Within transition-state theory on HSE06-D3(BJ)//r²SCAN+rVV10 with a CCSD(T) cluster correction, the etch step (*N)2(*NH)SiH + HF(g) + HF(g) → (*N)2(*NH)SiF + HF(g) + H2(g) (HF replacing H, with a second HF as the proton's relay) on β-Si3N4(0001) with 6.0 Si-H and 6.0 NH per nm² (1.50 nm² cell) (remark: r2SCAN+rVV10 missed its lab check on barriers) is found to have a log10 of the rate constant in s⁻¹ for passage from the adsorbed state through the TS at 25 °C of -19.1, a log10 of the rate constant in s⁻¹ for passage from the adsorbed state through the TS at 250 °C of -5.8 and a log10 of the rate constant in s⁻¹ for passage from the adsorbed state through the TS at 600 °C of 1.3.

Within transition-state theory on HSE06-D3(BJ)//r²SCAN+rVV10, the reaction O-H* + O-Nb(OEt)4* → (O)2Nb(OEt)3* + EtOH (later ligand exchange; following O-H* + Nb(OEt)5 → O-Nb(OEt)4* + EtOH; the grafted Nb is bonded to one O and one OH of the surface) on amorphous SiO2 with 4.1 OH per nm² (1.45 nm² cell) (remark: r2SCAN+rVV10 missed its lab check on barriers; one patch of a glass that a learned potential made; the products lie above the transition state) is found to have a log₁₀(k/s⁻¹) for barrier crossing at 100 °C of 8.9, a log₁₀(k/s⁻¹) for barrier crossing at 200 °C of 9.6, a log₁₀(k/s⁻¹) for barrier crossing at 300 °C of 10.1 and a log₁₀(k/s⁻¹) for barrier crossing at 400 °C of 10.4.

The reaction Ge-H* + Zr(NMe2)4 → Ge-Zr(NMe2)3* + HNMe2 (ligand exchange on a hydrogen-ended surface) on Ge(100) (2×1) surface with two H per dimer, one on each dimer atom (1.28 nm² cell) was studied in transition-state theory on HSE06-D3(BJ)//r²SCAN+rVV10 (remark: not checked against measurements), where its common logarithm of the rate constant in s⁻¹ for the adsorbed reactant to cross the barrier at 100 °C equals 8.7, its common logarithm of the rate constant in s⁻¹ for the adsorbed reactant to cross the barrier at 200 °C equals 9.5, its common logarithm of the rate constant in s⁻¹ for the adsorbed reactant to cross the barrier at 300 °C equals 10.1 and its common logarithm of the rate constant in s⁻¹ for the adsorbed reactant to cross the barrier at 400 °C equals 10.4.

Within transition-state theory on r²SCAN+rVV10, the reaction Si2Cl6(g) → Si2Cl5* + Cl* (dissociative adsorption) at neighbouring atoms of two dimers in one row (bare Si and bare Si) on 2×1-reconstructed Si(001), otherwise H-terminated (2.36 nm² cell) (remark: this method missed its lab check on barriers) is found to have a common logarithm of the rate constant in s⁻¹ for the adsorbed reactant to cross the barrier at 800 °C of 10.8 and a common logarithm of the rate constant in s⁻¹ for the adsorbed reactant to cross the barrier at 1000 °C of 11.0.

The reaction O-H* + O-Ta(NtBu)(NEt2)2* → (O)2Ta(NtBu)(NEt2)* + HNEt2 (later ligand exchange; following O-H* + Ta(NtBu)(NEt2)3 → O-Ta(NtBu)(NEt2)2* + HNEt2; the grafted Ta is bonded to one O of the surface) on amorphous Ta2O5 with 4.7 OH per nm² (1.27 nm² cell) was studied in transition-state theory on rev-vdW-DF2//r²SCAN+rVV10 (remark: r2SCAN+rVV10 missed its lab check on barriers; may be largely strain; one patch of a glass that a learned potential made; other bonds change too; the starting surface has a lower form), where its log10 of the rate constant in s⁻¹ at 100 °C equals 7.9, its log10 of the rate constant in s⁻¹ at 200 °C equals 8.9, its log10 of the rate constant in s⁻¹ at 300 °C equals 9.6 and its log10 of the rate constant in s⁻¹ at 400 °C equals 10.0.

The ligand transfer F* + SiCl2(CH3)2 → Cl* + SiFCl(CH3)2, which hands Cl to a top Li atom (originally bonded to 5 F) on LiF(100) (1.18 nm² cell) was studied in transition-state theory on HSE06-D3(BJ)//r²SCAN+rVV10 (remark: r2SCAN+rVV10 missed its lab check on barriers; a lower path may exist; the products lie above the transition state), where its lg(k/s⁻¹) at 150 °C, reactant already adsorbed equals 1.9, its lg(k/s⁻¹) at 250 °C, reactant already adsorbed equals 4.0 and its lg(k/s⁻¹) at 350 °C, reactant already adsorbed equals 5.3.

Within transition-state theory on r²SCAN+rVV10, the etch step *Al + *OH + HI(g) → *Al-I + H2O(g) (HI turning OH into H2O) on hydroxylated α-Al₂O₃(0001) slab with a terminal OH density of 5.1 nm⁻² and a bridging OH density of 5.1 nm⁻² (1.37 nm² cell) (remark: not checked against measurements; a higher saddle may lie on the way; the products lie above the transition state; the saddle covers only a later part of the step; the saddle may be that of another motion) is found to have a log10(k/s⁻¹) for barrier crossing from the start of the reaction path at 25 °C of 11.6, a log10(k/s⁻¹) for barrier crossing from the start of the reaction path at 250 °C of 11.8 and a log10(k/s⁻¹) for barrier crossing from the start of the reaction path at 600 °C of 12.0.

Within transition-state theory on HSE06-D3(BJ)//r²SCAN+rVV10, the reaction N-AlMeCl* + NH2 → N-AlMe(NH2)* + Cl (ligand's substitution by a radical; following N-H* + AlMe2Cl → N-AlMeCl* + CH4; the grafted Al is bonded to one N and one NH2 of the surface) on AlN(10-10), with one NH2 on each top Al and one H on each top N (0.93 nm² cell) (remark: not checked against measurements; the products lie above the transition state) is found to have a lg(k/s⁻¹) for passage over the barrier from the adsorbed state at 300 °C of 2.6.

The etch step *RuOCl + *Cl → RuOCl2(g) (the Ru is an adatom, and takes Cl from the terrace) on Ru(101̄0) with a terrace Cl coverage of 6.5 nm⁻² (0.92 nm² cell) was studied in transition-state theory on RPBE//r²SCAN+rVV10 (remark: not checked against measurements; its electronic state is in doubt; r2SCAN+rVV10's magnetism here may be an artefact; the products lie above the transition state; the saddle may be that of another motion), where its log10 of the rate constant for crossing the barrier (in s⁻¹) at 25 °C equals 7.7, its log10 of the rate constant for crossing the barrier (in s⁻¹) at 250 °C equals 10.0 and its log10 of the rate constant for crossing the barrier (in s⁻¹) at 600 °C equals 11.3.

The reaction O-H* + O-ZnEt* → (O)2Zn* + C2H6 (later ligand exchange; following O-H* + ZnEt2 → O-ZnEt* + C2H6; the grafted Zn is bonded to one O and one OH of the surface) on hydroxylated bixbyite In2O3(111), with 3.4 bridging OH per nm² (1.78 nm² cell) was studied in transition-state theory on HSE06-D3(BJ)//r²SCAN+rVV10 (remark: r2SCAN+rVV10 missed its lab check on barriers; may be largely strain), where its log10 of the rate constant in s⁻¹ at 100 °C equals -8.7, its log10 of the rate constant in s⁻¹ at 200 °C equals -4.3, its log10 of the rate constant in s⁻¹ at 300 °C equals -1.4 and its log10 of the rate constant in s⁻¹ at 400 °C equals 0.7.